Simulation summary

Formula; Symmetry; System; Theory; Remark; Result; expt.
Pt₃NiSi₈; Pm3̄m; -; DFT-PBEsol; -; calculated band gap 0.0 eV; -
(101̄0)-oriented wurtzite cadmium selenide surface; P6₃mc; t_film = 11.2 Å; DFT (r2SCAN); -; calculated band gap 1.6 eV; bulk CdSe (P63mc): band gap 1.74 eV (300 K)
güggenite (Cu₂MgO₃); -; -; hybrid DFT (HSE06); doubtful: it includes the strain energy of another functional's geometry; formation energy -1.2 eV/atom; -
Co₃Rh; P6₃/mmc; -; MS-PBEl; -; "density of states within about 0.2 eV of the Fermi level 0.800 states/eV per atom; spin polarisation near the Fermi level -54.28 %; largest spin moment on one atom 1.872 μB"; -
Co2AgS4; I41/amd; Se substituting for S, 1 in 16; DFT-PBEsol; -; density of states within about 0.4 eV of the Fermi level 0.524 states/eV per atom; -
(110)-oriented Cu₂Nb surface; I4/mmm; t_film = 9.6 Å; HSE12s; -; density of states within about 0.2 eV of the Fermi level 0.609 states/eV per atom; -
TaNb2N3; Imm2; neutral N vacancy (site 2 of 4), 24-atom cell, from the pure elements; DFT-PBEsol; -; formation energy 5.0 eV; -
Ti3Nb2Ge3; P63/mcm; V substituting for Ti, 1 in 12; hybrid DFT (HSE06); doubtful: it includes the strain energy of another functional's geometry; substitution energy 0.5 eV; -
Rh₃Zr₂Si; R3̄m; neutral Rh-on-Si antisite defect (Rh_{Si}), 24-atom supercell, referenced to the pure elements; hybrid DFT (HSE06); doubtful: it includes the strain energy of another functional's geometry; formation energy 1.8 eV; -
Ga₃AlSe₂S₂Te₂; P1; -; DFT-PBEsol; -; "onset of strong absorption (10 per μm) 2.447 eV; reflectance at 589 nm 30.01 %; refractive index at 589 nm 3.405; extinction coefficient at 589 nm 0.235; refractive index at 193 nm 1.882; extinction coefficient at 193 nm 2.104"; -
Mo₂TiSiC₄; P3m1; neutral C vacancy defect (Vac_{C}) (next to 1 Mo and 3 Ti), 32-atom simulation cell; DFT-PBEsol; doubtful: the cell, or its vacuum, may be too small for this result; density of states within about 0.4 eV of the Fermi level 0.317 states/eV per atom; -
In₂Fe₈Zr₅Hf; C2/m; -; hybrid DFT (HSE06); -; volume 15 Å³/atom; -
ZrCr5MoP4; Amm2; -; v2-sregTM; -; calculated band gap 0.0 eV; -
Cr₂Ti; -; (101̄0)-oriented slab, with a thickness of about 8 Å; DFT-PBEsol; -; "lattice constant a 4.827 Å; lattice constant b 7.724 Å; mean distance to the nearest neighbour 2.441 Å; height between the outermost atoms 6.862 Å"; -
WV₆Si; Pm3̄; neutral vanadium vacancy defect (Va_{V}), 32-atom supercell, referenced to the pure elements; TM; doubtful: it includes the strain energy of another functional's geometry; formation energy 3.3 eV; -
Pt₅Se₇Te₃; Cm; -; DFT (r2SCAN); -; density of states within about 0.4 eV of the Fermi level 0.282 states/eV per atom; -